Calculated properties

1. Bi2CuO4 (I4/mmm), In substituting for Cu, 1 in 5: r²SCAN a-axis lattice constant 3.988 Å, c 12.36 Å, ⟨dNN⟩ (dopant site, 4-fold coordination) 2.078 Å, relative variation of the volume per atom 2.453 %